Simulation summary

| formula | symmetry | case | theory | isotropic ¹⁴N hyperfine coupling a [MHz] | axial ¹⁴N hyperfine coupling b (A∥ = a + 2b) [MHz] | quadrupole coupling eQVzz/h of ¹⁴N [MHz] | net spin on the atom (in its Voronoi cell) [electrons] |
|---|---|---|---|---|---|---|---|
| beta-Si$_{3}$N$_{4}$ | P6$_{3}$/m | boron-boron pair (BSi–BSi), charge -1, spin 1/2, about Cs symmetry, nucleus: N with 2 B at 1.71 to 1.73 Å and 1 Si at 1.81 Å, with the most spin | PBEsol on HSE06 geometries | 23.9 | 32.9 | 2.36 | 0.674 |